Task: estimate the r2SCAN meta-GGA result for the (010) surface of Y2CoMnO6 [P21/c] (11.1 Å film) (remark: doubtful).
Answer: γ_surf 1.51 J/m2

Task: estimate the vdW-DF2 result for the intermetallic Y₃AgZn₂ (110) surface [P4/mmm, tetragonal] (10.0 Å thin film).
Answer: density of states within about 0.2 eV of the Fermi energy 1.074 states/eV per atom

Q: What does HSE06 hybrid DFT give for the ordered Si₀.₅Sn₀.₅ (100) surface [C2, monoclinic] (hydrogen-terminated film, 3.8 Å thick)?
A: The ionization energy is 6.24 eV.

Task: estimate the r2SCAN meta-GGA result for the ordered In₀.₆Al₀.₄P₀.₈As₀.₂ (010) surface [Imm2, orthorhombic] (6.1 Å thin film).
Answer: ionization energy 5.32 eV

Q: What does HSEsol give for the intermetallic Co₃Pt (100) surface [I4/mmm, tetragonal] (5.4 Å thin film) (remark: doubtful: the cells may be in different spin or electronic states, so their differences needn't come from the stated change)?
A: The work function Φ is 4.59 eV.

Q: What does HSE06 hybrid DFT give for a thin film exposing the (010) face of Hf₂CuGe (hafnium copper germanide) (film thickness ~8 Å, plane indexed on the ordered lattice, Ni replacing the outermost Cu atoms)?
A: The density of states within about 0.2 eV of the Fermi energy is 0.434 states/eV per atom.

Q: What does DFT (PBEsol) give for Nb₂MoAl₃N₆ (niobium molybdenum aluminum nitride) [P3m1, trigonal]?
A: The density of states within about 0.4 eV of the Fermi energy is 0.506 states/eV per atom.

Q: What does mBEEF give for Li3TaO4 [C2/m] (remark: doubtful: it includes the strain energy of another functional's geometry)?
A: The formation energy is -2.67 eV/atom.

Task: estimate the MS0 result for TaNbVGe₂ (tantalum niobium vanadium germanide) [Pmc2₁, orthorhombic].
Answer: calculated energy gap 0.00 eV

Q: What does r2SCAN meta-GGA give for the intermetallic CaZn (110) surface [Pm-3m, cubic] (10.2 Å thin film)?
A: The density of states within about 0.2 eV of the Fermi energy is 0.787 states/eV per atom.

Task: estimate the r2SCAN meta-GGA result for a neutral Mg-on-Fe antisite (MgFe) in Mg₂Fe₃P (magnesium iron phosphide) [R-3m, rhombohedral] (supercell size: 24 atoms) (remark: not the ground state).
Answer: average outward movement of the atoms coordinating the defect site 0.078 Å and maximum host-atom displacement 0.223 Å

Q: What does DFT (PBEsol) give for the Ag₂AuSiSe₄ (100) surface [I-42m, tetragonal] (14.4 Å thin film)?
A: The density of states within about 0.2 eV of the Fermi energy is 0.555 states/eV per atom.

Task: estimate the r2SCAN meta-GGA result for a substitutional As impurity (AsCr) in bcc elemental chromium (1 out of 32).
Answer: density of states within about 0.4 eV of the Fermi energy 0.652 states/eV per atom

Q: What does HSE06 hybrid DFT give for intermetallic NiAgCu₂ [R3m, rhombohedral]?
A: The calculated energy gap is 0.00 eV.

Task: estimate the r2SCAN+rVV10 result for the intermetallic RhPt₂ (001) surface [I4₁/amd, tetragonal] (11.6 Å thin film).
Answer: density of states within about 0.2 eV of the Fermi energy 1.888 states/eV per atom

Task: estimate the DFT (PBEsol) result for Zr substituting for Ti (site 2 of 2) in Ti4GaC2Se [P-6m2] (1 in 16).
Answer: ΔE_sub 0.04 eV

Q: What does r2SCAN meta-GGA give for the intermetallic Mg₂Sc₂Co (001) surface [I4/mmm, tetragonal] (10.0 Å thin film)?
A: The calculated energy gap is 0.00 eV.

Task: estimate the DFT (PBEsol) result for a sheet of GeP.
Answer: EA 4.55 eV

Task: estimate the DFT (PBEsol) result for intermetallic LaYPd₂In₄ [Amm2, orthorhombic].
Answer: calculated energy gap 0.00 eV

Task: estimate the r2SCAN+D3(BJ) result for a Hg dopant on a Sb site (HgSb) in SbAsS₃ [Pnma, orthorhombic] (1 out of 8).
Answer: average of the 3 shortest interatomic distances from the doping site 2.454 Å

Task: estimate the DFT (PBEsol) result for a La dopant on a Sr site (LaSr) in SrYNi₂Ge₄ (strontium yttrium nickel germanide) [C2, monoclinic] (1 out of 4).
Answer: density of states within about 0.4 eV of the Fermi energy 0.420 states/eV per atom

Q: What does HSE06 hybrid DFT give for a neutral O vacancy defect (VO) (6-fold site) in Ca₆GeO₈ [Fm-3m, cubic] (supercell size: 30 atoms)?
A: The calculated largest energy gap near the Fermi level is 3.187 eV and the calculated highest occupied to lowest unoccupied eigenvalue gap is 0.929 eV.

Q: What does DFT (PBEsol) give for a neutral Hg-on-Zn antisite (HgZn) (site 1 of 2) in ordered Hg₀.₆Zn₀.₄S [Cm, monoclinic] (pure-element reservoirs, 30-atom supercell)?
A: The formation energy is 1.13 eV.

Q: What does WC give for a (100)-oriented surface of BaAgVTe₃ (barium silver vanadium telluride) [P2₁/m, monoclinic] (7.8 Å thin film)?
A: The density of states within about 0.2 eV of the Fermi energy is 0.641 states/eV per atom, the spin polarization near the Fermi level is 97.15 % and the maximum spin magnetic moment on a single atom is 2.021 μ_B.

Q: What does r2SCAN+D3(BJ) give for intermetallic Au₄In [I4/m, tetragonal]?
A: The cell volume per atom is 17.9 A^3/atom.

Task: estimate the HSE06 hybrid DFT result for a (001) film of PbF3 (about 9 Å thick).
Answer: EA 5.54 eV

Q: What does DFT (PBEsol) give for a (101)-oriented surface of CsRu₂As₂ (cesium ruthenium arsenide) [I4/mmm, tetragonal] (11.6 Å thin film)?
A: The density of states within about 0.2 eV of the Fermi energy is 0.763 states/eV per atom.

Task: estimate the DFT (PBEsol) result for a neutral Ga-on-Al antisite (GaAl) (next to 1 As and 3 P) in ordered Ga₀.₂₅Al₀.₇₅P₀.₇₅As₀.₂₅ [Amm2, orthorhombic] (pure-element reservoirs, 32-atom supercell).
Answer: formation energy 0.33 eV

Q: What does DFT (PBEsol) give for ordered PbS₀.₆Te₀.₄ [R-3m, rhombohedral]?
A: The calculated energy gap is 0.33 eV.

Q: What does DFT (PBEsol) give for a Mg dopant on a Zn site (MgZn) in intermetallic Y₄CuZn₂Ga [R-3m, rhombohedral] (1 out of 8)?
A: The ΔE_sub is 0.62 eV.

Q: What does r2SCAN meta-GGA give for Mn substituting for Sc (site 1 of 3) in Sc5IrZn4 [P4/mmm] (1 in 20)?
A: The lattice parameter along the a axis is 3.280 Å, the c-axis lattice parameter is 16.60 Å, the average of the 8 shortest interatomic distances from the doping site is 2.716 Å and the relative change in volume per atom is -1.137 %.

Q: What does SOGGA give for a vanadium dopant on an Al site in AlN (aluminium nitride) (1 out of 36)?
A: The calculated largest energy gap near the Fermi level is 2.598 eV and the calculated highest occupied to lowest unoccupied eigenvalue gap is 0.810 eV.
When undoped AlN (P63mc) is measured, the band gap is 6.3 eV (direct).